MS-B86bl predicts that Pd2Sn2Te5Se3 (P1) (remark: doubtful: it includes the strain energy of another functional's geometry) has an energy of mixing from PdSnSe4 and PdSnTe4 in the P21/c structure of 14.63 meV/atom.